Calculated properties

[r²SCAN] PtAuAl2 in #99, Au-197 Moessbauer spectrometry: ΔEQ(Au) = -1.89 mm/s, electric field gradient Vzz at Au = -17.8 ×10²¹ V/m², electric field gradient asymmetry η at the gold nucleus = 0.00
[r2SCAN with HSE06 band edges] rutile GeO2 in P42/mnm, interstitial Ge, in the growth that favours it most (remark: further charges may be stable): ΔHf (EF = E_VBM + Eg/2) = 2.66 eV
[r²SCAN] Ni2PtSi in #123: electric field gradient Vzz at Pt = -22.4 ×10²¹ V/m², electric field gradient asymmetry η at the platinum nucleus = 0.00
[r2SCAN with HSE06 band edges] Sr2Ge3O8 in C2/m, interstitial Ge, in the growth that favours it most: ΔHf (EF = E_VBM + Eg/2) = 1.12 eV